{"formula": "sodium hydroselenide (NaHSe)", "sg": "P2_1/m", "observed": "NaHSe (II, R-3m): formation enthalpy = -116.3 kJ/mol", "xc": "rev-vdW-DF2", "heat of formation [eV per atom]": -0.58}
{"formula": "Ca2RhBN2", "sg": "P4/mmm", "xc": "r²SCAN", "heat of formation [eV per atom]": -0.97}